First-principles data

Nb2Ta (C2/m), uniaxially strained by +1.5% along [100], zero transverse strain | MACE-MPA-0 (machine-learned potential) (remark: without LO-TO splitting) | ω_max(Γ): 177 cm⁻¹
ordered Mg0.75Cd0.25Te0.75S0.25 (R3m) | DFT (PBEsol) | hole effective mass mh* harmonically averaged over directions: 0.373 m₀ | GH: 13.17 GPa | E_VRH: 35.69 GPa | largest normal-mode wavenumber at the simulation cell's Brillouin-zone center: 298.7 cm⁻¹ | ΔH_mix relative to Mg3CdTe4 (P-43m) and Mg3CdS4 (P-43m): 27.22 meV/atom | isotropic Poisson ratio (VRH): 0.355
LiNi3 (Pm-3m) | PBEsol+SOC | magnetic moment: 0.4 Bohr magnetons per atom
InBN2 (I-42d) | DFT (PBEsol) | B0: 229 GPa
CoMn (R-3m) | r2SCAN meta-GGA | crystal density: 9.301 g/cm^3 | mean nearest-neighbor separation: 2.424 Å | a: 2.428 Å | c-axis lattice parameter: 23.90 Å | mean distance between the cobalt site and the 12 closest atoms: 2.433 Å
In4Se5S (Cm) | PET-OMat-S+D3(BJ) (machine-learned potential) | V/N: 25 Å^3/atom
CdSnGeZnO4 (Pm), +3% shear strain between [010] and [001] | HSE06 hybrid DFT | computed band gap: 1.7 eV
NiAgTe (P4/nmm) | PBEsol+DMFT | long-time d-shell moment in the paramagnet (maximum over sites): 0.129 Bohr magnetons | largest equal-time local magnetic moment of any d shell: 0.953 Bohr magnetons | quasi-particle mass in units of the bare band mass: 1.457